First-principles data

With r2SCAN, we obtain for cubic Cu1 Mg1 Ni1 Zn1 (#216) an average Bader volume of Mg of 5.1 Å³, an average Bader volume of Ni of 16.6 Å³, an average Bader volume of Cu of 16.0 Å³ and an average Bader volume of Zn of 14.1 Å³. With r2SCAN, we obtain for orthorhombic Cu1 O1 Sb1 Se1 (#26) an average Bader volume of Cu of 14.5 Å³, an average Bader volume of Sb of 19.9 Å³, an average Bader volume of O of 13.6 Å³ and an average Bader volume of Se of 26.4 Å³. With r2SCAN, we obtain for triclinic Hf3 O12 Y4 (#2) an average Bader volume of Y of 12.2 Å³, an average Bader volume of Hf of 10.3 Å³ and an average Bader volume of O of 14.0 Å³. With r2SCAN, we obtain for TiMnCoGa (Pmmm) an average Bader volume of Ti of 9.9 Å³, an average Bader volume of Mn of 13.3 Å³, an average Bader volume of Co of 14.4 Å³ and an average Bader volume of Ga of 14.9 Å³. With r2SCAN+rVV10, we obtain for triclinic C13H16ClN5O3PtS (#2) an average Bader volume of Pt of 24.1 Å³, an average Bader volume of C of 10.3 Å³, an average Bader volume of O of 16.3 Å³, an average Bader volume of N of 10.1 Å³, an average Bader volume of H of 5.6 Å³ and an average Bader volume of S of 24.8 Å³. With r2SCAN, we obtain for monoclinic Ba1 O6 S2 Sr1 (#15) an average Bader volume of Ba of 24.7 Å³, an average Bader volume of Sr of 16.8 Å³, an average Bader volume of S of 11.7 Å³ and an average Bader volume of O of 15.7 Å³. With r2SCAN, we obtain for TlSc2PuO8 (Cmmm) an average Bader volume of Tl of 15.8 Å³, an average Bader volume of Sc of 8.7 Å³, an average Bader volume of Pu of 12.8 Å³ and an average Bader volume of O of 13.8 Å³. Calculations on C10H6Cl6HgN2 (P-4b2) with r2SCAN+rVV10 yield an average Bader volume of Hg of 18.8 Å³, an average Bader volume of C of 9.8 Å³, an average Bader volume of N of 13.3 Å³, an average Bader volume of H of 5.6 Å³ and an average Bader volume of Cl of 31.1 Å³.